Simulation summary

When an O atom (bonded to 3 In; 3.78 Å from the defect) at interstitial H (charge -1; as H on metal; nearest metals In at 1.8 Å, In at 1.8 Å, Ga at 2.7 Å, Ga at 3.1 Å and In at 3.2 Å) in a-InGaZnO4 is calculated with HSE06 on r²SCAN geometries (remark: such values missed their lab check; a learned potential made the glass; usually not the lowest form at this charge), the ¹⁷O QCC (C_Q) is 5.55 MHz.
When an O atom (bonded to 1 In, 1 Ga and 2 Zn; to 1 In, 1 Ga and 1 Zn without the defect; 3.69 Å from the defect) at interstitial H (charge -1; as a hydroxyl; nearest metals Ga at 2.3 Å, In at 2.4 Å, In at 2.6 Å, Zn at 2.7 Å and In at 2.9 Å) in amorphous oxide with a metal composition of In:Ga:Zn = 2:1:2 is calculated with HSE06 on r²SCAN geometries (remark: such values missed their lab check; a learned potential made the glass; metals trap two of the electrons, and in HSE06 such forms are almost never as stable as charge +1), the ¹⁷O QCC (C_Q) is 2.56 MHz.
We ran HSE06 on r²SCAN geometries on an O atom (bonded to 2 In and 1 Ga; 3.34 Å from the defect) at an O vacancy (charge 0; the missing O was bonded to 2 In and 2 Zn; nearest metals In at 1.4 Å, Zn at 1.8 Å, Zn at 2.6 Å, In at 2.6 Å and Zn at 3.1 Å) in amorphous In-Ga-Zn oxide (In:Ga:Zn = 5:1:3) (remark: such values missed their lab check; a learned potential made the glass) and found that its ¹⁷O QCC (C_Q) is 6.14 MHz.
We ran DFT (r2SCAN) on an O atom (bonded to 1 Ga and 3 Zn; 3.01 Å from the defect) at interstitial H (charge +1; as a hydroxyl; nearest metals Ga at 2.2 Å, Zn at 2.4 Å, Zn at 2.5 Å, Zn at 2.6 Å and Ga at 2.7 Å) in amorphous gallium zinc oxide with an atomic Ga:Zn ratio of 1:1 (remark: such values missed their lab check; a learned potential made the glass) and found that its ¹⁷O QCC (C_Q) is 2.46 MHz and its EFG asymmetry parameter η is 0.55.
When an O atom (bonded to 4 In; 3.35 Å from the defect) at interstitial H (charge +1; as a hydroxyl; nearest metals In at 2.6 Å, In at 2.8 Å, In at 2.9 Å, In at 3.2 Å and In at 3.3 Å) in a-In2O3 is calculated with HSE06 on r²SCAN geometries (remark: such values missed their lab check; a learned potential made the glass), the ¹⁷O QCC (C_Q) is 2.02 MHz.
When an O atom (bonded to 1 In and 3 Zn at 1.95 to 2.13 Å) in amorphous oxide with a metal composition of In:Ga:Zn = 1:1:4 (defect-free, melt-quenched sample 1) is calculated with LAK on r²SCAN geometries (remark: such values missed their lab check; a learned potential made the glass), the ¹⁷O QCC (C_Q) is -3.01 MHz.
When an O atom (bonded to 3 In; 3.39 Å from the defect) at an O vacancy (charge +2; the missing O was bonded to 4 In; nearest metals In at 2.1 Å, In at 2.4 Å, In at 2.6 Å, In at 2.6 Å and Zn at 3.4 Å) in amorphous oxide with a metal composition of In:Ga:Zn = 10:1:1 is calculated with HSE06 on r²SCAN geometries (remark: such values missed their lab check; a learned potential made the glass), the ¹⁷O QCC (C_Q) is 4.79 MHz.
We ran LAK on r²SCAN geometries on an O atom (bonded to 2 In and 2 Ga at 1.92 to 2.40 Å) in amorphous indium gallium oxide with an atomic In:Ga ratio of 1:2 (defect-free, melt-quenched sample 2) (remark: such values missed their lab check; a learned potential made the glass) and found that its ¹⁷O QCC (C_Q) is 1.69 MHz.
We ran r²SCAN with semicore states on an O atom (bonded to 3 In and 1 Ga at 1.96 to 2.22 Å) in amorphous oxide with a metal composition of In:Ga:Zn = 2:2:1 (defect-free, melt-quenched sample 7) (remark: such values missed their lab check; a learned potential made the glass; the sign means little, as η is near 1) and found that its ¹⁷O QCC (C_Q) is 1.94 MHz.
We ran LAK on r²SCAN geometries on an O atom (bonded to 1 Ga and 3 Zn at 1.86 to 2.15 Å) in amorphous oxide with a metal composition of In:Ga:Zn = 4:2:3 (defect-free, melt-quenched sample 4) (remark: such values missed their lab check; a learned potential made the glass; the sign means little, as η is near 1) and found that its ¹⁷O QCC (C_Q) is -2.01 MHz.
When an O atom (bonded to 2 In and 1 Zn; 3.28 Å from the defect) at an O vacancy (charge +2; the missing O was bonded to 1 In, 1 Ga and 2 Zn; nearest metals Zn at 2.0 Å, Ga at 2.1 Å, In at 2.3 Å, Zn at 2.8 Å and Zn at 3.0 Å) in amorphous oxide with a metal composition of In:Ga:Zn = 5:1:6 is calculated with DFT (r2SCAN) (remark: such values missed their lab check; a learned potential made the glass), the ¹⁷O QCC (C_Q) is 4.21 MHz and the EFG asymmetry parameter η is 0.54.
We ran DFT (r2SCAN) on an O atom (bonded to 1 In, 1 Ga and 1 Zn at 1.81 to 2.38 Å) in amorphous oxide with a metal composition of In:Ga:Zn = 3:2:1 (defect-free, melt-quenched sample 2) (remark: such values missed their lab check; a learned potential made the glass) and found that its ¹⁷O QCC (C_Q) is -3.65 MHz and its EFG asymmetry parameter η is 0.79.
When an O atom (bonded to 1 In, 1 Ga and 2 Zn; 3.20 Å from the defect) at an O vacancy holding one H (charge +1; as H on metal; the missing O was bonded to 1 In, 1 Ga and 2 Zn; nearest metals In at 2.0 Å, Zn at 2.3 Å, Zn at 2.4 Å, Ga at 2.7 Å and Zn at 3.5 Å) in amorphous In-Ga-Zn oxide (In:Ga:Zn = 1:1:2) is calculated with HSE06 on r²SCAN geometries (remark: such values missed their lab check; a learned potential made the glass; includes a lasting rearrangement of the glass), the ¹⁷O QCC (C_Q) is 3.24 MHz.
When an O atom (bonded to 2 In and 2 Ga; 2.74 Å from the defect) at interstitial H (charge +1; as a hydroxyl; nearest metals Ga at 2.4 Å, In at 2.6 Å, In at 2.9 Å, Zn at 3.0 Å and Ga at 3.1 Å) in amorphous oxide with a metal composition of In:Ga:Zn = 2:3:1 is calculated with LAK on r²SCAN geometries (remark: such values missed their lab check; a learned potential made the glass; includes a lasting rearrangement of the glass), the ¹⁷O QCC (C_Q) is 2.35 MHz.
When an O atom (neighbours Ga at 1.86 Å (which has 4 O), In at 2.09 Å (6 O), In at 2.15 Å (6 O); 3.41 Å from the defect) at an O vacancy (charge +2; the missing O was bonded to 3 In and 1 Ga; nearest metals In at 2.4 Å, In at 2.4 Å, In at 2.7 Å, Ga at 3.0 Å and Ga at 3.5 Å) in amorphous indium gallium oxide with an atomic In:Ga ratio of 3:1 is calculated with HSE06 on r²SCAN geometries (remark: such values missed their lab check; a learned potential made the glass; includes a lasting rearrangement of the glass), the ¹⁷O QCC (C_Q) is 3.77 MHz and the EFG asymmetry parameter η is 0.60.
We ran DFT (r2SCAN) on an O atom (bonded to 2 In and 2 Zn; 3.46 Å from the defect) at an O vacancy (charge 0; the missing O was bonded to 4 In; nearest metals In at 1.9 Å, In at 2.2 Å, In at 2.6 Å, In at 2.7 Å and Zn at 3.2 Å) in amorphous oxide with a metal composition of In:Ga:Zn = 2:1:1 (remark: such values missed their lab check; a learned potential made the glass) and found that its ¹⁷O QCC (C_Q) is 2.04 MHz and its EFG asymmetry parameter η is 0.37.